Simulation summary

Task: estimate the r2SCAN meta-GGA result for NiSnCl6 in R-3.
Answer: net spin moment 0.2 μ_B/atom

Q: What does M08-SO give for CdPb3Se4 in Amm2, No. 38 (under 2 GPa) (remark: doubtful)?
A: The optical constant k at λ = 589 nm is 0.000.

Task: estimate the HSE06 hybrid DFT result for CaLa2MnO6 in R-3, No. 148.
Answer: calculated band-gap energy 4.3 eV

Task: estimate the HSE06 hybrid DFT result for Ag6LaSi2 in P4/mmm, No. 123.
Answer: K0 89 GPa

Task: estimate the WC result for C2SiTi3V in Cmcm, No. 63 (remark: doubtful: it includes the strain energy of another functional's geometry).
Answer: ΔEf -0.8 eV atom⁻¹

Task: estimate the DFT (PBEsol) result for CaIn5O8 in F-43m, No. 216 (under 5 GPa).
Answer: cell volume per atom 14 A^3/atom

Q: What does OFR2 give for GaIn5Se8 in I-4, No. 82 (cell parameters taken from In5GaS8)?
A: The near-Fermi-level density of states (DOS, window half-width ≈ 0.4 eV) is 0.209 states/eV per atom.

Task: estimate the PET-OMat-S (machine-learned potential) result for Pd5SiV in P4/mmm, No. 123.
Answer: ΔEf -0.5 eV atom⁻¹

Q: What does PBEsol+SOC give for MgMn3Se2Te2 in P3m1, No. 156?
A: The net spin moment is 1.9 μ_B/atom.

Task: estimate the r2SCAN+D4 result for AlGaZn8 in C2/m, No. 12 (-0.5% isotropic strain within the (001) plane).
Answer: near-Fermi-level density of states (DOS, window half-width ≈ 0.2 eV) 0.272 states/eV per atom, strain energy 0.356 meV atom⁻¹ and mean in-plane normal stress in the tension-positive convention -0.704 GPa

Q: What does PET-OMAD-S (machine-learned potential) give for ZnV2Se4 in C2/m (+1% biaxial strain in the (001) plane)?
A: The strain energy is 1.540 meV atom⁻¹ and the mean in-plane normal stress in the tension-positive convention is 1.376 GPa.

Task: estimate the BEEF-vdW result for InPu2Si in P4/mmm, No. 123 (remark: not the ground state).
Answer: cell volume per atom 24 A^3/atom

Task: estimate the GW (G0W0 from HSE06) result for HS2V in R3m, No. 160 (under uniaxial strain of +2% in the [1-100] direction).
Answer: calculated band-gap energy 1.9 eV

Task: estimate the DFT (PBEsol) result for SeO2 in Pmc21 (at 1 GPa).
Answer: calculated band-gap energy 3.7 eV

Q: What does r2SCAN meta-GGA give for Pd3Se4 in Fd-3m, No. 227?
A: The ΔEf is -0.3 eV atom⁻¹.

Task: estimate the HSE06 hybrid DFT result for rock-salt MgO.
Answer: calculated Eg^dir 6.562 eV
Measurements on MgO (Fm-3m) find a band gap of 7.8 eV (direct).